Computed values

compound; space group; method; orientationally averaged effective hole mass (harmonic average) [m_0]; shear modulus (VRH average) [GPa]; VRH-averaged elastic modulus E [GPa]; ν (Hill average); longitudinal acoustic velocity (polycrystalline average) [km s⁻¹]
scandium aluminum tantalum oxide (ScAlTa2O8); Imm2; PBEsol; 2.067; 105.9; 273.4; 0.290; 7.149